Computed values

| crystal | symmetry | system | functional | remark | result |
|---|---|---|---|---|---|
| a-Si3N4 surface bearing 4.3 NH2 groups and 4.3 NH groups per nm² | - | reaction N-H* + Hf(NMe2)4 → N-Hf(NMe2)3* + HNMe2 (Hf(NMe2)4 = tetrakis(dimethylamido)hafnium) at a full inhibitor layer of butyltrihydroxysilane (bound by Si(nBu)(OH)3 + NH2* → SiC4H11O3* + NH3; 3.4 per nm²), cell footprint 1.16 nm², gas pressure set to 10 Pa | transition-state theory on r²SCAN+rVV10 | not checked against measurements; from a constrained structure, not a true saddle; its edge-sharing tetrahedra may be unusually reactive; one patch of a glass that a learned potential made; the slab has a lower form; with estimated vibrations | log10(ν / s⁻¹) of the reaction out of the adsorbed state at 250 °C 8.6; log10(k/s⁻¹) from the adsorbed state at 250 °C -55.9 |
| Si(111) with H termination away from the reaction site | - | reaction SiHCl3(g) → SiHCl2* + Cl* (dissociative adsorption) at two neighbouring top atoms (bare Si and bare Si), lateral cell area of 1.15 nm² | transition-state theory on RPBE//r²SCAN+rVV10 | r2SCAN+rVV10 missed its lab check on barriers | log rate (base 10, s⁻¹ per free site) with the gas at 1 Torr as the initial state, at 400 °C -2.9; log rate (base 10, s⁻¹ per free site) with the gas at 1 Torr as the initial state, at 600 °C -1.8; log rate (base 10, s⁻¹ per free site) with the gas at 1 Torr as the initial state, at 800 °C -1.1; log rate (base 10, s⁻¹ per free site) with the gas at 1 Torr as the initial state, at 1000 °C -0.6 |
| P63mc 4H-SiC with 6.25% Sb occupancy of the C sublattice (3.0×10²¹ cm⁻³) | - | periodically repeated neutral dopants, h site coordinated by 4 Si, r2SCAN lattice constants of the pristine host, site symmetry 3m, no SOC | r2SCAN | not checked against measurements; another form is close in energy, and other methods may prefer it; the valence band edge is ill-defined | calculated mean energy of the majority-spin Sb p level in the gap (above the valence band edge) 1.06 eV; calculated bottom of the majority-spin Sb p level in the gap (above the valence band edge) 0.54 eV; calculated top of the majority-spin Sb p level in the gap (above the valence band edge) 1.77 eV; occupancy of the majority-spin Sb p level in the band gap 99 %; share on Sb of the majority-spin Sb p level in the gap 42 % |
| Ru substituting for Al at the Σ3 (112)[1-10] symmetric tilt grain boundary in CsCl-type RuAl | - | areal solute density 2.29 atoms/nm² | LAK + Landauer transport | the same calculation in r2SCAN missed its lab check on pure metals' clean boundaries; may not be converged | ΔRA relative to the clean boundary 0.504 fΩ m²; RA product 1.20 fΩ m²; average electron reflection coefficient 62.1 %; Landauer conductance per unit area 0.5171 ×10¹⁵ S/m² |
| NH2N* → NHN* + H* on W(110) | - | - | harmonic transition-state theory on optB88-vdW//rev-vdW-DF2 | the same calculation in rev-vdW-DF2 missed its lab check on barriers | log10(kf/s⁻¹) at 200 °C 2.8; log10(kf/s⁻¹) at 300 °C 4.6; log10(kf/s⁻¹) at 400 °C 5.9; log10 of the site-normalized backward rate constant in s⁻¹ at unit coverages, 300 °C -2.2 |
| amorphous Al2O3 surface at a coverage of 7.2 OH per nm² | - | intact adsorbed GaMe3, surface coverage 0.90 nm⁻² | r²SCAN on r²SCAN+rVV10 geometries | one small patch, and a learned potential made the glass; the surface is metastable, as it has a lower form; a bond of the surface opens | ΔE_vac relative to the adsorbate-free surface 0.52 eV |
| transition state for the gas-phase protolysis reaction SiH2I2 + N2H4 → SiHI2NHNH2 + H2 | - | reaction path with spin multiplicity 1 | ωB97X-D3(BJ) | - | H–H bond-forming distance 1.08 Å; Mayer bond order of the forming H-H bond 0.42 |
| a-InGaZnO (In:Ga:Zn = 4:2:3) | - | In atom (bonded to 5 O and 1 H; to 5 O without the defect; 1.93 Å from the defect) at interstitial H (charge -1; as H on metal; nearest metals In at 1.9 Å, In at 1.9 Å, Ga at 2.8 Å, Ga at 2.9 Å and In at 3.2 Å) | HSE06 on r²SCAN geometries | such values missed their lab check, which had only other elements; a learned potential made the glass; usually not the lowest form at this charge | indium-115 quadrupolar coupling C_Q -183 MHz |
| Pca2_1 Hf0.5Zr0.5O2:(Gd,Ce) with 6.25% Gd and 3.12% Ce on the cation sublattice and 1.56% charge-compensating V_O on the O sublattice | - | zero stress, single Zr15Hf14Gd2CeO63 SQS cell, homogeneous polarization switching with polar and spacer layers interchanged | HSE06 on r²SCAN+rVV10 geometries | 4f levels left out | calculated E_gap (at the transition state) 3.87 eV |
| single Fe atom on free-standing ML 1T-TiS2 with a top-bottom S vacancy pair at the shortest possible separation | - | - | rev-vdW-DF2 on r²SCAN+rVV10 geometries | not checked against measurements; the empty opening is metastable | permeation barrier across the sheet, referenced to the lowest-energy site 1.66 eV |
| methylated a-SiO2 slab modeling SiOCH, bearing 2.8 Si-CH3 groups and 1.4 OH groups per nm² | - | reaction [C8H17O3P]H* + Ru(EtCp)2 → [C8H17O3P]Ru(EtCp)* + EtCpH (Ru(EtCp)2 = bis(ethylcyclopentadienyl)ruthenium) at a full inhibitor layer of octylphosphonic acid (bound by OctPO3H2 + OH* → PC8H18O3* + H2O; 0.7 per nm²), cell footprint 1.45 nm², gas pressure set to 10 Pa | transition-state theory on HSE06-D3(BJ)//r²SCAN+rVV10 | not checked against measurements; one patch of a glass that a learned potential made; the separated products may be too high; the slab may have a lower form; with estimated vibrations | Ea,des of the gaseous product at 250 °C (Arrhenius) 1.47 eV; decadic logarithm of the rate constant for release of the gaseous product from the surface in s⁻¹ at 250 °C 5.0 |
| rock-salt TiC | Fm-3m | He migration by the interstitial mechanism, path: the lowest for long-range travel | r2SCAN | not checked against measurements | lowest eigenvalue of the saddle-point elastic dipole tensor relative to the orientation-averaged ground state (positive for lattice expansion) -7.3 eV; middle eigenvalue of ΔP = P_saddle − ⟨P_ground state⟩, with ⟨ ⟩ the average over orientations (positive for lattice expansion) 6.6 eV; highest principal value of the activation elastic dipole tensor (saddle point minus orientation-averaged ground state, positive for expansion) 6.8 eV |
| scandium trialuminide (Al3Sc) | Pm-3m | Mn replacing Al at an intrinsic superlattice stacking fault with (111) fault plane, displacement vector 1/3[-1-12] | r2SCAN | not checked against measurements | ΔE_seg (site adjacent to the fault plane, nearest position, negative = segregation favored) -0.165 eV; change in fault energy per 1% of sites, estimated for a dilute random solid solution -9.4 mJ/m² |
| a-InGaZnO (In:Ga:Zn = 4:1:1) | - | 13 O atoms (those within 4 Å of the defect) at an O vacancy (charge 0; the missing O was bonded to 3 In and 1 Zn; nearest metals In at 1.7 Å, In at 2.1 Å, Zn at 2.3 Å, In at 2.4 Å and Zn at 3.3 Å) | r2SCAN | not checked against measurements; a learned potential made the glass; it may ionize in a larger cell | average initial-state O 1s core-level binding energy shift relative to the same atoms in the defect-free structure 0.05 eV |
| single gas-phase pair of neutral F and Ba atoms | - | ΔE = E_pair − ΣE_atom, lowest electronic state identified | scalar-relativistic PBE0 | not checked against measurements | interaction energy ΔE_int at 1.1 Å 42.40 eV; interaction energy ΔE_int at 1.2 Å 24.19 eV; interaction energy ΔE_int at 1.3 Å 13.10 eV; interaction energy ΔE_int at 1.4 Å 6.135 eV; interaction energy ΔE_int at 1.5 Å 1.614 eV; interaction energy ΔE_int at 1.6 Å -1.385 eV |
| Ca/1H-WS2 monolayer with one upper-face S monovacancy (one Ca atom, no substrate) | - | at the site where it settles coming from above, 80 atoms per repeat unit of the sheet | r²SCAN+rVV10 | - | top filled electronic level, measured from the vacuum level on the side where the atom sits -4.55 eV; E_LUMO − E_vac (atom side) -3.79 eV |